[HSE06 on r²SCAN+rVV10 geometries] isolated slab with 6 metal-atom layers built from bulk P42/nmc HfO2 in the (110) orientation, orientation given for a 3.6 × 3.6 × 5.2 Å bulk cell, 1 × 2 nitrogen atoms replacing 1 × 3 oxygen atoms per 26 Å² cell on each face (remark: not checked against measurements; it may have no barrier to the lower form; only metastable; the k-mesh can miss a band edge): electron affinity from the bulk CBM, averaged over both surfaces = 3.00 eV
[one-shot HSE06 on r²SCAN+rVV10 orbitals and geometries] Pca2_1 ZrO2 (010) slab in vacuum (6 cation layers), in-plane variable-cell relaxation, area A taken as cut, bare surfaces, polar axis ∥ [001] (remark: not checked against measurements; the k-mesh can miss a band edge): electron affinity from the bulk CBM, averaged over both surfaces = 2.90 eV
[r²SCAN+rVV10] freestanding Hf0.5Zr0.5O2 membrane with (001) faces and 3 cation layers, derived from the monoclinic P21/c polymorph, bare, with alternating planes of hafnium and zirconium (remark: not checked against measurements; it may have no barrier to the lower form; only metastable; the k-mesh can miss a band edge): electron affinity χ referenced to the bulk CBM on the side with the higher vacuum level = 3.42 eV, electron affinity measured from the bulk EC to the lower of the two surface vacuum levels = 3.14 eV
[one-shot HSE06 on r²SCAN+rVV10 orbitals and geometries] (001) slab in vacuum with 6 cation layers cleaved from bulk α-PbO2-type TiO2 (space group Pbcn), Miller indices referred to a 4.5 × 5.5 × 4.9 Å cell, clean surface (remark: not checked against measurements; one-shot gaps come out too wide in this compound; the k-mesh can miss a band edge): mean electron affinity of the two faces = 3.45 eV, calculated band gap (counting any surface states) = 4.52 eV